compound, system, theory, remark, change in the ferromagnetic slab's spin moment on coating [μB per molecule]
Ni(111) (clean surface), "ordered monolayer of the phosphonic acid C2H7O3P (R-PO(OH)2 → RPO3H* + ½ H2, R = ethyl), 3.85 molecules/nm², 1 per cell", rev-vdW-DF2, not checked against measurements; uncertain by about 0.2 μB, 0.2